Mg3Y3Rh2Zn [P31m]; HSE; near-Fermi-level density of states (DOS, window half-width ≈ 0.4 eV): 0.538 states/eV per atom
Ba3Ca [C2/m], Sr-on-Ca substitution (Sr(Ca)), 1 in 8; HSE; near-Fermi-level density of states (DOS, window half-width ≈ 0.4 eV): 1.429 states/eV per atom
Ti3W2Rh [P4/mmm]; GGA-PBEsol; near-Fermi-level density of states (DOS, window half-width ≈ 0.4 eV): 0.952 states/eV per atom
Ta2Si [I4/mcm]; r2SCAN-L; near-Fermi-level density of states (DOS, window half-width ≈ 0.4 eV): 0.579 states/eV per atom
Be7FeCu8 [Fd-3m], far pair; DFT-LDA; near-Fermi-level density of states (DOS, window half-width ≈ 0.4 eV): 0.412 states/eV per atom; electron spin polarization in an energy window around EF: -32.89 %; net μ_spin per cell: 3.07 Bohr magnetons; largest local magnetic moment (spin contribution): 1.622 Bohr magnetons
HfTa2AlC2 [P63/mmc]; GGA-PBEsol; near-Fermi-level density of states (DOS, window half-width ≈ 0.4 eV): 0.273 states/eV per atom; G_VRH: 149.8 GPa; Hill Young's modulus EH: 364.7 GPa; single-crystal elastic constant C11: 408.2 GPa; single-crystal elastic constant C12: 114.4 GPa; single-crystal elastic constant C13: 132.5 GPa
Sc2C [R-3m], neutral Sc vacancy, 36-atom cell; DFT-LDA; near-Fermi-level density of states (DOS, window half-width ≈ 0.4 eV): 0.795 states/eV per atom
orthorhombic perovskite CaVO3, Au-on-vanadium substitution (Au(V)), 1 in 8; vdW-DF-cx; near-Fermi-level density of states (DOS, window half-width ≈ 0.4 eV): 0.309 states/eV per atom
Ag2IrBr6 [R-3]; HSE06+D3(BJ); near-Fermi-level density of states (DOS, window half-width ≈ 0.4 eV): 0.645 states/eV per atom
D0c Pt3Al; GAM; near-Fermi-level density of states (DOS, window half-width ≈ 0.4 eV): 0.613 states/eV per atom
HfPdSi [P21/m]; HSE12s; near-Fermi-level density of states (DOS, window half-width ≈ 0.4 eV): 0.218 states/eV per atom
LaNiSb2 [P4/nmm], Al-on-Ni substitution (Al(Ni)), 12.5% Al; LAK; near-Fermi-level density of states (DOS, window half-width ≈ 0.4 eV): 0.515 states/eV per atom
Hf2TlC MAX phase; r²SCAN; near-Fermi-level density of states (DOS, window half-width ≈ 0.4 eV): 0.255 states/eV per atom
Ta3Ti3In2 [I4mm]; SG4; near-Fermi-level density of states (DOS, window half-width ≈ 0.4 eV): 1.029 states/eV per atom; energy relative to the composition-weighted average of Ti3In and Ta3In in their P4/mmm forms: 79.85 meV/atom
CaFe2SiP [I4mm]; HSE; near-Fermi-level density of states (DOS, window half-width ≈ 0.4 eV): 0.495 states/eV per atom
SrAuZnGa2 [I-4m2], neutral H interstitial, 25-atom cell; BEEF-vdW; near-Fermi-level density of states (DOS, window half-width ≈ 0.4 eV): 0.406 states/eV per atom
HfRh2Ga [I4/mmm], neutral vacancy on the Hf sublattice (V(Hf)), 32-atom cell; r²SCAN; near-Fermi-level density of states (DOS, window half-width ≈ 0.4 eV): 0.342 states/eV per atom
Mg14AlSn [P312]; GGA-PBEsol; near-Fermi-level density of states (DOS, window half-width ≈ 0.4 eV): 0.448 states/eV per atom
NbWMo2Te8 [P-6m2], S-on-Te substitution (S(Te)) (site 1 of 4), 1 in 32; HSEsol (remark: doubtful: the cells may differ in a second way, such as a distortion that only some of them made, so their differences needn't come from the stated change); near-Fermi-level density of states (DOS, window half-width ≈ 0.4 eV): 0.247 states/eV per atom
InAu2Sb [Pm], neutral antisite In on the Au sublattice (In(Au)) (next to 2 Au, 2 In and 4 Sb), 32-atom cell; r²SCAN; near-Fermi-level density of states (DOS, window half-width ≈ 0.4 eV): 0.366 states/eV per atom
Ba2Pt3PdZn4 [P-4m2], neutral antisite Zn on the Pt sublattice (Zn(Pt)) (4-fold site), 30-atom cell; r2SCAN+D3(BJ)-ATM; near-Fermi-level density of states (DOS, window half-width ≈ 0.4 eV): 0.343 states/eV per atom
Ta2W2MoRu5 [P2/m]; r2SCAN+SOC; near-Fermi-level density of states (DOS, window half-width ≈ 0.4 eV): 0.602 states/eV per atom
MgGd3O [R-3m], Cd-on-Mg substitution (Cd(Mg)), 1 in 6; GGA-PBEsol; near-Fermi-level density of states (DOS, window half-width ≈ 0.4 eV): 1.202 states/eV per atom; electron spin polarization in an energy window around EF: -0.53 %; net μ_spin per cell: 0.115 Bohr magnetons; largest local magnetic moment (spin contribution): 6.969 Bohr magnetons
VAl12 [Im-3], neutral vacancy on the Al sublattice (v(Al)), 52-atom cell; DFT-LDA; near-Fermi-level density of states (DOS, window half-width ≈ 0.4 eV): 0.547 states/eV per atom; largest local magnetic moment (spin contribution): 0.000 Bohr magnetons